Compound, Symmetry, Theory, vib. free energy (50 K) [meV atom⁻¹], vib. free energy (100 K) [meV atom⁻¹], vib. free energy (200 K) [meV atom⁻¹], vib. free energy (298 K) [meV atom⁻¹], vib. free energy (600 K) [meV atom⁻¹], vib. free energy (1000 K) [meV atom⁻¹]
Gd2W2O9, P2_1/c, r2SCAN meta-GGA, 68, 66, 56, 38, -51, -225